First-principles data

Calculations on a (110)-oriented surface of Ni2AuCu (P4mm) (film thickness 3.8 Å) with WC (remark: doubtful: it includes the strain energy of another functional's geometry) yield a specific surface energy of 2.18 J/m2. With rev-vdW-DF2, we obtain for HfNiPdSn (F-43m) a calculated band-gap energy of 0.00 eV. With RS-DDH, we obtain for niobium replacing silver (Nb_Ag) in beta-AgAlO2 (1-in-8 replacement) (remark: doubtful: the moment doesn't fit the electron count, so bands are partly filled on this k-mesh) a calculated maximum gap around the Fermi energy of 1.817 eV, a calculated ε(lowest unoccupied) − ε(highest occupied) of 0.000 eV, a net spin magnetisation per cell of 2.5 Bohr magnetons and a highest spin moment of any atom of 1.502 Bohr magnetons. In experiments on undoped AgAlO2 (orthorhombic β, Pna21), the band gap is 2.95 eV. With r2SCAN, we obtain for the (010) surface of Mg3Pd3Ga2 (Cmcm) (9.9 Å film) a density of electronic states g(E) within roughly 0.2 eV on either side of the Fermi level of 0.333 states/eV per atom. Calculations on tungsten replacing tin (W_Sn) in A15 Mo3Sn (1-in-8 replacement) with optB88-vdW (remark: doubtful: it includes the strain energy of another functional's geometry) yield a ΔE_sub of -0.09 eV. Calculations on a free-standing 2D crystal of UO2Cl with PBEsol yield a net magnetization of 0.25 μB per atom. Calculations on tin replacing gallium (Sn_Ga) (site 4 of 4) in In2Ga4P5Sb (Cm) (1-in-12 replacement) with r2SCAN+rVV10 yield a ΔE_sub of 1.68 eV. Calculations on La3CoAl3Si2 (P-62m) with HSE06 yield a density of electronic states g(E) within roughly 0.2 eV on either side of the Fermi level of 0.212 states/eV per atom. With PBEsol, we obtain for the neutral hydrogen interstitial (H_i) in RbTlS (R3m) (36-atom supercell, elemental reference states) a defect formation energy of 1.27 eV. Calculations on Ti substituting for K in KTaO3 (Pm-3m) (1 in 8) with PBEsol (remark: doubtful: the moment doesn't fit the electron count, so bands are partly filled on this k-mesh) yield a net spin magnetisation per cell of 1.897 Bohr magnetons and a highest spin moment of any atom of 1.222 Bohr magnetons. Calculations on Sr2RhGa6 (P-3m1) with PET-MAD-S 1.6 (machine-learned potential) yield an E_f of -0.52 eV atom⁻¹. Calculations on a (0001)-oriented surface of Mg3Zr4 (P63/m) (film thickness 12.4 Å) with mBEEF (remark: doubtful: it includes the strain energy of another functional's geometry) yield a specific surface energy of 1.26 J/m2. Calculations on a (100)-oriented surface of Cd5SSe4 (I-4) (film thickness 9.5 Å) with vdW-DF2 (remark: doubtful: it includes the strain energy of another functional's geometry) yield a specific surface energy of 0.65 J/m2. Calculations on a neutral K-on-Na antisite in KNaMg2P2 (P4mm) (24-atom cell, from the pure elements) with PBEsol+D3(BJ) (remark: doubtful: it includes the strain energy of another functional's geometry) yield a defect formation energy of -0.45 eV. Calculations on Ir3InAl2 (P4/mmm) with r2SCAN yield a length of lattice vector a of 2.988 Å, a unit cell dimension c of 9.782 Å, a calculated density of 14.18 g/cm^3, an average distance from each atom to its closest neighbor of 2.616 Å and a shortest interatomic distance of 2.558 Å. Calculations on a neutral As vacancy in SrPd2SnAs (P4/nmm) (30-atom cell, from the pure elements) with PET-OMat-S (machine-learned potential) yield a defect formation energy of 1.22 eV.